Computed values

Pb₂ZrTiO₆ in R3m, strontium replacing titanium | DD-RSH-CAM (remark: this charge state isn't settled) | nearest-neighbour Sr–O distance, charge state +2 2.25 Å | off-center displacement of Sr (charge state +2) 0.08 Å | nearest-neighbour Sr–O distance, charge state -2 2.26 Å | off-center displacement of Sr (charge state -2) 0.08 Å